Calculated properties

NaIrS2 in No. 164 was studied in TM, where its hole mass (harmonic mean over directions) equals 0.925 m_e.